According to r²SCAN+rVV10, the ligand transfer F* + SiHCl(CH3)2 → Cl* + SiHF(CH3)2, which hands Cl to a top Ga atom (originally bonded to 5 F) on GaF₃(01-12) surface at its five-coordinated site (2.01 nm² cell) (remark: the ligand ends on another atom) has a Cl-Ga distance in the product between the atoms that were meant to bond of 3.86 Å.
At the r²SCAN+rVV10 level, the ligand transfer F* + SiCl2(CH3)2 → Cl* + SiFCl(CH3)2, which hands Cl to a top Ga atom (originally bonded to 3 F and 2 O) on fluorinated β-Ga2O3(010), with 11.6 F per nm² (1.37 nm² cell) (remark: the ligand ends on another atom; the surface is metastable, as it has a lower form) shows a Cl-Ga distance in the product between the atoms that were meant to bond of 3.57 Å.